Calculated properties

a-InGaO (In:Ga = 1:2), O atom (bonded to 1 In and 2 Ga; 2.88 Å from the defect) at interstitial H (charge +1; as a hydroxyl; nearest metals Ga at 2.3 Å, Ga at 2.7 Å, In at 2.7 Å, Ga at 2.8 Å and Ga at 2.9 Å)
functional: r2SCAN
remark: such values missed their lab check; a learned potential made the glass; includes a lasting rearrangement of the glass
NQCC C_Q for ¹⁷O: 5.95 MHz
electric field gradient asymmetry parameter: 0.20

hydroxylated α-Al2O3(0001) slab bearing 15.3 bridging OH per square nanometer of surface, band of the O-H stretch of hydrogen-bonded OH bonded to two Al (the higher in wavenumber of 2 such; one mode per cell) at the reacting site before the step O-SiMe3* + AlMe3 → O-AlMe2* + SiMe4 (earlier: SiMe3(NMe2) binds at O-H and loses NMe2 as HNMe2), 1.4 nm² cell
functional: r2SCAN+rVV10
remark: such values missed their lab check in r2SCAN+rVV10; rough for a hydrogen-bonded group
anharmonic wavenumber ν̃_anh (Morse approximation): 3665 cm⁻¹

β-Si3N4 (space group P63/m), Hf_Si–Ge_Si center, net spin 1 μB at charge -1 and 0 μB at charge -2, in a metastable form at charge -1
functional: r2SCAN
remark: it has rearranged away from the named sites; one charge is never the lowest (negative U); one vibration describes it poorly; such values missed their lab check
Huang–Rhys factor for lattice relaxation after the charge-state change -2 → -1, evaluated in charge state -1: 54
effective phonon energy at charge -1, -1/-2 configuration coordinate: 21 meV
Huang–Rhys factor for lattice relaxation after the charge-state change -1 → -2, evaluated in charge state -2: 62
effective phonon energy at charge -2, -1/-2 configuration coordinate: 18 meV
PL band width W(0 K) for electron capture by the -1 state: 0.40 eV
spectral width of the emission at T = 0 K (h⁺ capture, initial q = -2): 0.40 eV

amorphous In-Ga-Zn oxide (In:Ga:Zn = 1:1:2), Zn atom (bonded to 4 O at 1.94 to 2.20 Å), defect-free, quenched sample 7
functional: r2SCAN with semicore states
remark: such values missed their lab check; a learned potential made the glass
electric quadrupole interaction constant C_Q(⁶⁷Zn): 31.4 MHz